Simulation summary

transition-state theory on r2SCAN+rVV10 run on clean Mo(110), reaction MoCl5 → MoCl4* + Cl* at a full inhibitor layer of 1-hexyne (bound by BuCCH → C6H9* + ½ H2; 5.9 per nm²), 1.54 nm² surface unit cell, gas-phase pressure of 10 Pa (remark: not checked against measurements; a structure isn't fully relaxed; from a constrained structure, not a true saddle; the adsorbed precursor is ionized, so this holds only at about one per cell; the top may be a constrained point on the way into the layer; with estimated vibrations) finished: E_a(from adsorbed state, 400 °C) in the Arrhenius rate law = 3.16 eV, log₁₀ of the Arrhenius prefactor for the surface reaction starting from the adsorbed state, in s⁻¹, at 400 °C = 12.0, lg(k/s⁻¹) for the reaction starting from the adsorbed state, 400 °C = -11.7